Calculated properties

The (110) surface of AgPb2IO6 (Pa-3) was studied in r2SCAN+U, where its E_vac − E_VBM equals 6.02 eV.

Within r²SCAN, the (001) facet of O3TaTl (#12) is found to have an E_vac − E_VBM of 5.66 eV.

The (211) facet of HfO2 (hafnium oxide) (#61) was studied in r²SCAN, where its E_vac − E_VBM equals 6.92 eV.

Within r²SCAN, the (100) facet of O13STi5 (#2) is found to have an E_vac − E_VBM of 9.61 eV.

The (102) facet of HPSr2 (#14) was studied in r2SCAN+rVV10, where its E_vac − E_VBM equals 3.29 eV.

Within r²SCAN, the (100) facet of CaSiN2 (calcium silicon nitride) (#33) is found to have an E_vac − E_VBM of 3.46 eV.

Within r2SCAN+rVV10, the (0001) surface of Dy9S8F11 (P63/mmc) (remark: 4f levels left out) is found to have an E_vac − E_VBM of 5.78 eV.

The (100) facet of pyrochlore tungsten trioxide was studied in r2SCAN+U, where its E_vac − E_VBM equals 8.78 eV.

Within r2SCAN+rVV10, the (110) surface of BiZnAlS4 (P4/nnc) is found to have an E_vac − E_VBM of 5.66 eV.

The (11-20) facet of CoGeNiSbZr2 (#160) (without spin polarization) was studied in r²SCAN, where its E_vac − E_VBM equals 3.99 eV.

The (10-11) facet of SrNiO3 (strontium nickelate) (#155) (without spin polarization) was studied in r2SCAN+U+rVV10, where its E_vac − E_VBM equals 4.65 eV.

The (101) facet of PdS (palladium sulfide) (#131) was studied in r²SCAN, where its E_vac − E_VBM equals 5.70 eV.